Simulation summary

HfS₂ (hafnium disulfide), free-standing 2D crystal | r2SCAN+rVV10 | computed band gap 1.64 eV
Br5 Cr2 I1, free-standing 2D crystal | r2SCAN+rVV10 (remark: doubtful) | ionization energy 6.70 eV